{"formula": "YbAl2Ge2 (0001)", "sg": "P-3m1, No. 164", "case": "20.2 Å film", "xc": "HSE06", "remark": "doubtful", "work function [eV]": 4.32}
{"formula": "hcp Sn (11-20)", "sg": "P6_3/mmc, No. 194", "case": "10.1 Å film", "expt.": "Sn (I41/amd): work function = 4.5 eV", "xc": "HSE06", "work function [eV]": 3.99}
{"formula": "ordered Hf0.5Ti1.5P (100)", "sg": "I4mm, No. 107", "case": "7.2 Å film", "xc": "HSE06", "work function [eV]": 3.75}
{"formula": "SnGe3", "sg": "R-3", "case": "(11-20) surface, 15.5 Å film", "xc": "BLYP", "work function [eV]": 4.25}
{"formula": "Au2Cu3In (10-10)", "sg": "P-62m, No. 189", "case": "17.0 Å film", "xc": "PBEsol", "work function [eV]": 4.86}
{"formula": "NbWMo3", "sg": "I4mm", "case": "(100) surface, 7.9 Å film", "xc": "HSE06", "work function [eV]": 3.92}
{"formula": "Cu2InSeS2 (010)", "sg": "Cc, No. 9", "case": "11.6 Å film", "xc": "HSE06", "work function [eV]": 5.99}
{"formula": "Y3Ir", "sg": "Pnma", "case": "(100) surface, 3.6 Å film", "xc": "HSE06", "work function [eV]": 2.84}
{"formula": "RuCo2Al", "case": "(110) film, about 8 Å thick, with Ga for the outermost Al", "xc": "HSEsol", "remark": "doubtful", "work function [eV]": 4.87}
{"formula": "Zr3C", "case": "slab cut parallel to the (11-20) plane, about 8 Å thick, with Ta for the outermost Zr", "xc": "PBEsol", "work function [eV]": 3.60}
{"formula": "Ti2NiAl (100)", "sg": "I4/mmm, No. 139", "case": "10.3 Å film", "xc": "optPBE-vdW", "work function [eV]": 4.25}
{"formula": "Ta3Cr", "case": "slab cut parallel to the (110) plane, about 9 Å thick, with W for the outermost Cr", "xc": "vdW-DF-cx", "work function [eV]": 4.44}
{"formula": "IrRh3Cu3 (0001)", "sg": "P6_3/m, No. 176", "case": "6.5 Å film", "xc": "HSE06", "work function [eV]": 4.95}
{"formula": "La6In2N", "sg": "Fm-3m", "case": "(111) surface, 17.5 Å film", "xc": "mBEEF", "work function [eV]": 2.98}
{"formula": "L10 VPt (110)", "case": "17.0 Å film", "xc": "WC", "work function [eV]": 4.79}
{"formula": "MoRh3Zn2 (110)", "sg": "P4/mmm, No. 123", "case": "4.0 Å film", "xc": "r2SCAN+rVV10", "work function [eV]": 4.79}
{"formula": "CaAu2In2 (100)", "sg": "I4/mmm, No. 139", "case": "6.5 Å film", "xc": "HSE06", "work function [eV]": 3.72}
{"formula": "BaY2Ag3", "case": "slab cut parallel to the (110) plane, about 8 Å thick (on the ordered crystal's own axes)", "xc": "HSE06", "work function [eV]": 2.80}
{"formula": "ordered Sr0.5Ca0.5Ag (110)", "sg": "P4/mmm, No. 123", "case": "5.3 Å film", "xc": "LDA", "work function [eV]": 1.76}
{"formula": "W3GaAl3Ge2", "sg": "C2", "case": "(001) surface, 20.0 Å film", "xc": "PBEsol", "work function [eV]": 4.42}
{"formula": "InBiS2", "case": "slab cut parallel to the (100) plane, about 12 Å thick (on the ordered crystal's own axes)", "xc": "OFR2", "work function [eV]": 4.42}
{"formula": "ordered PdIn0.5Ga0.5 (110)", "sg": "P4/mmm, No. 123", "case": "10.9 Å film", "xc": "vdW-DF-cx", "work function [eV]": 4.67}
{"formula": "Na2TcI6", "sg": "R-3, No. 148", "case": "free-standing 2D crystal, 1 layer", "xc": "LDA", "work function [eV]": 5.92}
{"formula": "Pt5Cu6Zn (001)", "sg": "Immm, No. 71", "case": "5.7 Å film", "xc": "PBEsol", "work function [eV]": 5.32}